We ran r2SCAN on an O atom (bonded to 1 Ga and 2 Zn; 3.45 Å from the defect) at an O vacancy holding two H (charge +2; as one H on metal and a hydroxyl; the missing O was bonded to 1 In, 1 Ga and 1 Zn; nearest metals In at 2.0 Å, Ga at 2.0 Å, Zn at 2.5 Å, Zn at 2.9 Å and Ga at 2.9 Å) in amorphous phase of InGaZnO4 (3 K/ps quench) (remark: such values missed their lab check; a learned potential made the glass) and found that its ¹⁷O quadrupolar coupling constant C_Q is 3.89 MHz and its asymmetry ηQ of the quadrupole coupling tensor is 0.34.